Computed values

crystal & symmetry & case & functional & remark & result \\
\hline
Cs2VF6 & Cmcm & - & r2SCAN & - & density 4.35 g/cm³; cohesive energy 4.50 eV/atom \\
LaAgOSe & P4/nmm & - & r²SCAN+D4 & - & density 7.16 g/cm³ \\
Rb$_{3}$CuZrS$_{4}$ & P2/c, No. 13 & - & r2SCAN & - & density 3.13 g/cm³; energy above competing phases 71 meV/atom; cohesive energy 4.00 eV/atom \\
tetragonal RbCrF$_{3}$ perovskite & I4/mcm, No. 140 & - & r²SCAN+U & - & largest atomic moment 3.10 μB; magnetisation 0.00 T \\
RbVCl$_{3}$ & P6$_{3}$/mmc, No. 194 & - & r²SCAN+rVV10 & - & density 3.25 g/cm³; energy above competing phases -46 meV/atom; cohesive energy 3.99 eV/atom \\
TlGdCu$_{2}$F$_{8}$ & I422, No. 97 & - & r2SCAN & - & density 6.04 g/cm³; cohesive energy 4.43 eV/atom \\
HoFe4Ge2 & Pnnm & - & PBE & 4f moments left out & largest atomic moment 1.99 μB; magnetisation 0.00 T; size of the spin polarisation at Fermi level 0.0 %; lead of parallel spins over the best other order -58 meV per magnetic atom \\
Y$_{2}$MnO$_{4}$(AsO$_{4}$) & I-4m2, No. 119 & - & r²SCAN+U & - & formation energy -2.6 eV/atom \\
monoclinic Ba2CdWO6 & C2/m & - & HSE06 & - & magnetic moment 0.0 μB/atom \\
Ti$_{9}$Sn$_{2}$B$_{4}$S$_{5}$ & P3m1, No. 156 & no spin & PBE & - & formation energy -1.1 eV/atom \\
TlAlAs$_{2}$O$_{6}$ & P312, No. 149 & - & r²SCAN+rVV10 & - & bulk modulus 48 GPa \\
LiAcTe2 & Fm-3m & - & PBE & - & formation energy -1.2 eV/atom \\
RbPO$_{3}$ & Cmcm, No. 63 & - & r2SCAN & - & density 2.91 g/cm³; energy above competing phases 67 meV/atom; cohesive energy 4.91 eV/atom \\
LuTeCl & P3m1, No. 156 & - & HSE06 & - & computed band gap 2.3 eV \\
cubic perovskite AgZnF$_{3}$ & - & - & DD-r²SCANH with spin-orbit coupling & - & excess of the least direct gap over the band gap by DD-r2SCANH 0.54 eV \\
K$_{2}$InH$_{2}$(BH$_{4}$) & P2$_{1}$/m, No. 11 & - & r2SCAN & - & formation energy -0.3 eV/atom \\
Fe$_{2}$Hg$_{3}$Se$_{2}$ & I4/mmm, No. 139 & - & r2SCAN & - & volume 26 Å³/atom \\
V$_{2}$OCl$_{2}$ & I4/mmm, No. 139 & - & r2SCAN & - & largest altermagnetic splitting 1.43 eV; mean altermagnetic splitting 0.523 eV; lead of the best altermagnetic order over the best other 0.1 meV per magnetic atom \\
TlMn$_{3}$GaO$_{8}$ & R-3m, No. 166 & - & r²SCAN+rVV10 & - & magnetic moment 0.0 μB/atom \\
Na$_{3}$PSe$_{2}$S$_{2}$ & P2$_{1}$2$_{1}$2, No. 18 & gap: G0W0, wavelength: 365, thickness: 500 & G₀W₀@r²SCAN & - & computed band gap by G0W0 to which the spectrum is moved 3.58 eV \\
MnSnI4 & C2/m & - & PBEsol+DMFT at 600 K & - & magnetic ions' share of the states at the poorer edge of that gap 0.0 % \\
MnHAsO$_{4}$ & P2$_{1}$/m, No. 11 & - & r²SCAN+U & - & bulk modulus 145 GPa \\
monoclinic BaCeMo2O6 & P2_1 & - & r²SCAN+U & - & magnetic moment 0.2 μB/atom \\
CoMn$_{7}$O$_{12}$ & C2/c, No. 15 & - & r²SCAN+U & - & volume 10 Å³/atom \\
KFeS2 & C2/c & - & r2SCAN & - & shear modulus 11 GPa; Young's modulus 29 GPa \\
Sc$_{3}$RhSi$_{3}$ & C2/m, No. 12 & - & r2SCAN & - & magnetic moment 0.0 μB/atom \\
CsCoO$_{2}$ & P2$_{1}$, No. 4 & - & r²SCAN+U & - & computed band gap 1.9 eV \\
RbTiTaO$_{5}$ & P2$_{1}$/m, No. 11 & - & r2SCAN & - & magnetic moment 0.0 μB/atom \\
MgNiPt$_{2}$ & I4/mmm, No. 139 & - & PBE & - & density 13.46 g/cm³; energy above competing phases 59 meV/atom; cohesive energy 4.78 eV/atom; states at Fermi level 1.23 per eV per atom \\
Ca3HgN & Cmcm & element: F & r2SCAN & - & size of the change of volume for each F atom added 9.7 Å³ \\
UIrPN & R-3m & - & r2SCAN & - & density 12.67 g/cm³; energy above competing phases 73 meV/atom; cohesive energy 6.40 eV/atom \\
β-TeO$_{3}$ & - & gap: HSE06, wavelength: 589, thickness: 500 & an independent-particle absorption spectrum (r²SCAN, shifted to HSE06's gap) & - & computed height of the onset of absorption above the band gap 0.43 eV; refractive index at 589 nm 2.14; birefringence at 589 nm 0.039 \\